Computed values

Formula	Space group	System	experiment	Functional	Result
Na4CaOs3O12	P-6	-	-	DFT-r2SCAN	density 6.08 g/cm³; energy above competing phases 27 meV/atom; cohesive energy 4.86 eV/atom
K₅NaLiAl₃Ge₂O₁₂	#1	-	-	DFT-r2SCAN	density 3.11 g/cm³; cohesive energy 4.85 eV/atom
Ni₉Zn₂Ga₆Al	#148	-	-	DFT-r2SCAN	density 8.63 g/cm³; energy above competing phases 19 meV/atom; cohesive energy 4.01 eV/atom; states at Fermi level 0.44 per eV per atom
LiMg7Hg23BS32	Cm	-	-	HSEsol	density 6.39 g/cm³; energy above competing phases 36 meV/atom
Bi₂Zr₅O₁₃	#14	-	-	DFT-r2SCAN	density 6.79 g/cm³; energy above competing phases 26 meV/atom; cohesive energy 6.60 eV/atom
Na2Pt8P	Amm2	-	-	DFT-r2SCAN	density 13.99 g/cm³; energy above competing phases 59 meV/atom; cohesive energy 4.97 eV/atom; states at Fermi level 0.53 per eV per atom
CaHgCdF₆	#174	-	-	r2SCAN+rVV10	density 7.15 g/cm³; energy above competing phases 8 meV/atom; cohesive energy 3.89 eV/atom
La₂TeO₆	#1	-	-	DFT-r2SCAN	density 6.05 g/cm³; energy above competing phases 20 meV/atom; cohesive energy 5.74 eV/atom
CsPt4CdB2	I-42m	-	-	DFT-r2SCAN	density 10.30 g/cm³; energy above competing phases 98 meV/atom; cohesive energy 4.92 eV/atom; states at Fermi level 0.51 per eV per atom
K₆In₂NHS₅	#1	spin-unpolarized	-	r2SCAN+rVV10	density 2.63 g/cm³; cohesive energy 3.27 eV/atom
RuTaO4	P-421m	-	-	DFT-r2SCAN	density 8.59 g/cm³; cohesive energy 6.50 eV/atom
C15 TaCo₂	#227	-	TaCo2 (α, MgZn2 type, P63/mmc): density 12.73 g/cm³ (X-ray density, X-ray diffraction)	DFT-r2SCAN	density 12.88 g/cm³; energy above competing phases 34 meV/atom; cohesive energy 5.91 eV/atom; states at Fermi level 0.68 per eV per atom
Ni₁₆Pt₁₅AuGe₇Si₂₄B	#1	-	-	DFT-r2SCAN	density 9.88 g/cm³; energy above competing phases 38 meV/atom; cohesive energy 5.31 eV/atom; states at Fermi level 0.30 per eV per atom
Rb2C10Te3	P2/m	-	-	r2SCAN+rVV10	density 3.66 g/cm³; energy above competing phases 51 meV/atom; cohesive energy 5.99 eV/atom; states at Fermi level 0.09 per eV per atom
CdZn₃CrON₄	#1	-	-	r2SCAN+rVV10	density 6.02 g/cm³; energy above competing phases 89 meV/atom; cohesive energy 3.69 eV/atom
ZnGa₃ON₃	#1	-	-	r2SCAN+rVV10	density 6.04 g/cm³; energy above competing phases 32 meV/atom; cohesive energy 4.43 eV/atom
GeSbTe₂I	#166	-	-	r2SCAN+rVV10	density 5.91 g/cm³; energy above competing phases 28 meV/atom; cohesive energy 2.82 eV/atom
α-CoSn₃	-	-	-	DFT-r2SCAN	density 8.16 g/cm³; energy above competing phases 91 meV/atom; cohesive energy 3.54 eV/atom; states at Fermi level 0.33 per eV per atom
Sc₂WO₆	#19	-	-	DFT-r2SCAN	density 5.81 g/cm³; energy above competing phases 6 meV/atom; cohesive energy 6.88 eV/atom
Cd₃Al₂Sn₃As₈	#217	-	-	r2SCAN+rVV10	density 5.23 g/cm³; energy above competing phases 61 meV/atom; cohesive energy 3.12 eV/atom
HfZr₂WC₄	#166	-	-	DFT-r2SCAN	density 10.20 g/cm³; energy above competing phases 18 meV/atom; cohesive energy 7.82 eV/atom; states at Fermi level 0.06 per eV per atom
IrS₂	#164	-	IrS2 (Pnma): density 8.43 g/cm³ (298 K)	optB86b-vdW	density 8.23 g/cm³; energy above competing phases 121 meV/atom; states at Fermi level 0.48 per eV per atom
W6Al4Ge3Si4	I4/mmm	-	-	DFT-r2SCAN	density 10.40 g/cm³; energy above competing phases 79 meV/atom; cohesive energy 5.54 eV/atom; states at Fermi level 0.40 per eV per atom
Ba2ZrSe2S2	I4/mmm	-	-	DFT-r2SCAN	density 4.75 g/cm³; energy above competing phases -27 meV/atom; cohesive energy 5.15 eV/atom